Within rMGGAC, cubic NbC is found to have a density of states within about 0.4 eV of the Fermi level of 0.346 states/eV per atom.
Within r2SCAN+rVV10, Se substituting for Te (site 4 of 5) in Sc2Ge2Te5 [R3m] (1 in 20) is found to have a density of states within about 0.4 eV of the Fermi level of 0.185 states/eV per atom.
Within HSE06, YCu2Ga2 [I4/mmm] is found to have a density of states within about 0.4 eV of the Fermi level of 0.388 states/eV per atom.
Within PBEsol, neutral Pt_Si (site 2 of 2) in La1 Pt4 Si4 Th1 [#12] (30-atom cell) is found to have a density of states within about 0.4 eV of the Fermi level of 0.526 states/eV per atom.
Within HISS+SOC, O2 Pb1 [#62] (remark: doubtful: the average over energy may be far from the value at the Fermi level itself, and can even change the other way) is found to have a density of states within about 0.4 eV of the Fermi level of 0.015 states/eV per atom.
Within HSE12, neutral V_C (site 4 of 4) in C7 Nb1 Zr6 [#166] (42-atom cell) is found to have a density of states within about 0.4 eV of the Fermi level of 0.167 states/eV per atom.
Ge_Ga in V₂GaC MAX phase (1 in 8) was studied in HSE06, where its density of states within about 0.4 eV of the Fermi level equals 0.398 states/eV per atom.
I substituting for Se (next to 3 Nb) in NbMoS2Se2 [P3m1] (1 in 8) was studied in r2SCAN+D3(BJ), where its density of states within about 0.4 eV of the Fermi level equals 0.275 states/eV per atom.
Na_Ca in Ca2 Ir1 Mg3 [#194] (1 in 12) was studied in r2SCAN+D3(BJ)-ATM+SOC, where its density of states within about 0.4 eV of the Fermi level equals 0.546 states/eV per atom.
Within HSE06, W_Sc (next to 8 Sc and 4 Y) in Sc3 Y2 [#139] (1 in 15) is found to have a density of states within about 0.4 eV of the Fermi level of 1.235 states/eV per atom.
Within r2SCAN+D3(BJ)-ATM+SOC, Ru_Ir in Cu1 Ir2 Zn5 [#139] (1 in 8) is found to have a density of states within about 0.4 eV of the Fermi level of 0.326 states/eV per atom.
Sc_Y in Rh9 Si2 Sn3 Y3 [#189] (1 in 6) was studied in r2SCAN, where its density of states within about 0.4 eV of the Fermi level equals 0.277 states/eV per atom.
Neutral V_Pd (site 2 of 3) in Mg4 Nb1 Pd5 [#123] (40-atom cell) was studied in r2SCAN, where its density of states within about 0.4 eV of the Fermi level equals 0.417 states/eV per atom.
Within HSE06, Co2 Fe5 Ni5 [#12] is found to have a density of states within about 0.4 eV of the Fermi level of 0.284 states/eV per atom, a spin polarisation near the Fermi level of -30.34 % and a largest spin moment on one atom of 3.279 μB.
Al3 La1 Pd2 [#191] was studied in PBEsol, where its density of states within about 0.4 eV of the Fermi level equals 0.486 states/eV per atom.
Within r2SCAN+SOC, a neutral B interstitial in Pt3CuAl6 [P3m1] (40-atom cell) is found to have a density of states within about 0.4 eV of the Fermi level of 0.175 states/eV per atom.
Au1 Cu3 Li1 Zr1 [#160] was studied in LDA, where its density of states within about 0.4 eV of the Fermi level equals 0.556 states/eV per atom.
La_Hf (13-fold site) in Hf5 Te4 [#87] (20% La) was studied in r2SCAN+SOC, where its density of states within about 0.4 eV of the Fermi level equals 0.740 states/eV per atom.
A neutral Pt vacancy in Pt2Ge [I4/mmm] (24-atom cell) was studied in HSE06, where its density of states within about 0.4 eV of the Fermi level equals 0.251 states/eV per atom.
Within rev-vdW-DF2, D022 VAl₃ is found to have a density of states within about 0.4 eV of the Fermi level of 0.282 states/eV per atom.
Within r2SCAN, Bi_Pd in Cu3Au-type PdCu₃ (1 in 8) is found to have a density of states within about 0.4 eV of the Fermi level of 0.291 states/eV per atom.
Within HSE06, Al1 O1 Y3 [#221] is found to have a density of states within about 0.4 eV of the Fermi level of 0.516 states/eV per atom.
N_O in Ca1 O4 Rh3 [#223] (1 in 16) was studied in HSE06, where its density of states within about 0.4 eV of the Fermi level equals 0.381 states/eV per atom.
Within r2SCAN, Ag6 Pt7 [#166] is found to have a density of states within about 0.4 eV of the Fermi level of 0.478 states/eV per atom.